Calculated properties

| Crystal | Space group | Functional | Remark | Result |
|---|---|---|---|---|
| scandium indium oxide (ScInO3) | R-3, No. 148 | r2SCAN meta-GGA | - | CBM effective mass 0.48 mₑ |
| lithium barium silver sulfide (LiBaAgS2) | Cmme, No. 67 | r2SCAN meta-GGA | - | VB1–VB2 splitting 0.71 eV |
| Tl2ZnNp3O12 | C2/m | r2SCAN meta-GGA | - | total spin magnetization with SOC 0.88 μB per formula unit |
| Sc6Pd5Pt | Immm | r2SCAN meta-GGA | - | scandium 3d density of states at the Fermi energy per eV per scandium atom 0.62; palladium 4d density of states at the Fermi energy per eV per palladium atom 0.19; platinum 5d density of states at the Fermi energy per eV per platinum atom 0.19 |
| copper tantalum vanadium sulfide (CuTaVS4) | Imma, No. 74 | r2SCAN meta-GGA | - | minimum copper–sulfur bond distance d_min 2.23 Å; minimum tantalum–sulfur bond distance d_min 2.44 Å; minimum vanadium–sulfur bond distance d_min 2.45 Å |
| Cu2GeO3 | Imm2, No. 44 | r2SCAN meta-GGA | - | CIE 1976 lightness 49; CIE 1976 a* coordinate 0.00; b* value -1; chroma in the CIE L*a*b* colour space 1 |
| NaRe2O2F6 | C2/m, No. 12 | r2SCAN meta-GGA | - | real part of the dielectric function at 633 nm -2.2; imaginary permittivity ε″ at 633 nm 0.28 |
| C6O2F4 | P2_1/c, No. 14 | r²SCAN+rVV10 | - | calculated band gap 1.79 eV |
| intermetallic ZrIn2 | I4_1/amd, No. 141 | r2SCAN meta-GGA | - | CIE 1976 lightness 79; CIE 1976 a* coordinate 0.00; b* value 0.00; chroma in the CIE L*a*b* colour space 0.00 |
| Sc4N2Te3 | Pnma | r2SCAN meta-GGA | - | convex hull distance ΔE_hull 113 meV atom⁻¹; atomisation energy per atom 5.27 eV/atom; D_calc 4.81 g/cm³; E_form (SOC) -1.652 eV/atom |
| intermetallic Tm2Ni2In | Cmmm, No. 65 | r2SCAN meta-GGA | - | CIE 1976 lightness 78; CIE 1976 a* coordinate 3; b* value 5; chroma in the CIE L*a*b* colour space 5 |
| Li2LaCeO2Se2 | P4mm, No. 99 | r2SCAN meta-GGA | - | effective mass of conduction electrons within the a–b plane 4.5 mₑ |
| V2O3F2 | P-1, No. 2 | r²SCAN+U | - | C11 149 GPa; C12 57.4 GPa; C13 39.4 GPa; C22 168 GPa; C23 31.7 GPa; C33 245 GPa |
| Cs2Pt3NpS6 | Fmmm | r²SCAN+rVV10 | - | electron density-of-states effective mass 11 mₑ; CB effective density of states at 300 K 8.6e+20 cm⁻³; energy separation to the next conduction band of the same spin 0.09 eV; effective mass of a hole (m*h) 4.1 mₑ; DOS effective mass m*_DOS (holes) 7.4 mₑ; Nv at 300 K 5.1e+20 cm⁻³ |
| Rb2MoF6 | P-3m1 | r²SCAN+U | - | Curie-Weiss temperature θCW -0.73 K |
| intermetallic FeNi2Pt | P4/mmm, No. 123 | r2SCAN meta-GGA | - | reflectance (λ = 450 nm) 69 %; reflectance (λ = 550 nm) 67 %; reflectance (λ = 633 nm) 67 %; reflectance (λ = 650 nm) 67 % |
| indium hafnium fluoride (In2HfF11) | Ibam, No. 72 | r2SCAN meta-GGA | - | effective mass of holes in the c direction 9.6 mₑ; a-axis hole effective mass 10 mₑ; mh* (∥ b) 19 mₑ |
| lanthanum tin nitride (La10Sn4N3) | I4/mmm, No. 139 | r2SCAN meta-GGA | - | mean imaginary part of the interband dielectric function from 800 to 2500 nm 19 |
| HfZr9In2 | P4/mmm | r2SCAN meta-GGA | - | volume per atom 22.7 Å3/atom |
| scandium selenide (Sc3Se) | Cmcm, No. 63 | r2SCAN meta-GGA | - | magnetic moment per atom 0.00 μB per atom |
| Mg9ZnGa2 | P4/mmm | r2SCAN meta-GGA | - | reflectance (λ = 450 nm) 82 %; reflectance (λ = 550 nm) 82 %; reflectance (λ = 633 nm) 85 %; reflectance (λ = 650 nm) 85 % |
| intermetallic TiAuZn2 | F-43m, No. 216 | r2SCAN meta-GGA | metallic, and in good metals electrons carry most of the heat | Wiedemann–Franz electronic thermal conductivity at 300 K 19 W/(m K); B/G 5.33; longitudinal sound velocity vL 4.09 km/s; transverse acoustic velocity 1.58 km/s; Debye sound velocity vD 1.80 km/s; Debye temperature TD 215 K; κL,min 0.65 W/(m K) |
| intermetallic Ni2RhCu5 | Pbam, No. 55 | r2SCAN meta-GGA | - | first-neighbor distance r(Cu–Cu) 2.49 Å; minimum nickel–copper bond distance d_min 2.50 Å; minimum nickel–rhodium bond distance d_min 2.53 Å |
| intermetallic ScAg3In | Cmcm, No. 63 | r2SCAN meta-GGA | - | ΔHf -0.24 eV/atom |
| La5Ge3P | P6_3/mcm, No. 193 | r2SCAN meta-GGA | - | reflectance (λ = 450 nm) 44 %; reflectance (λ = 550 nm) 46 %; reflectance (λ = 633 nm) 44 %; reflectance (λ = 650 nm) 43 % |
| intermetallic Sr2Pt2GaSn3 | Cm, No. 8 | r2SCAN meta-GGA | - | bulk elastic modulus 60 GPa |
| intermetallic ZrIrPdIn | F-43m, No. 216 | r2SCAN meta-GGA | - | ΔHf -0.72 eV/atom |
| Mg2AgZn16 | R3m | r2SCAN meta-GGA | - | volume per atom 15.4 Å3/atom |
| lithium magnesium mercury iodide (Li2MgHgI6) | R3, No. 146 | r²SCAN + spin-orbit coupling | - | Eg (r2SCAN+SOC) 1.88 eV |
| NbBS | P-3m1 | r²SCAN+rVV10 | - | unscreened free-carrier plasma energy ħω_p 2.79 eV; lowest bare plasma energy over all polarisations 0.67 eV; energy of the lowest plasmon mode 22.37 eV; total solar absorptance of an opaque surface 55 %; daylight transmission at 10 nm thickness 31 %; width of the hyperbolic frequency range 0.00 eV |
| Mn3SeI7 | P3m1, No. 156 | HSE06 hybrid DFT | - | size of the largest magnetic moment inside any manganese atomic sphere 4.29 μ_B; size of the largest magnetic moment inside any selenium atomic sphere 0.47 μ_B; size of the largest magnetic moment inside any iodine atomic sphere 0.13 μ_B |
| intermetallic Sr2Ag4ZnIn3 | P-4m2, No. 115 | r2SCAN meta-GGA | - | D_calc 6.85 g/cm³ |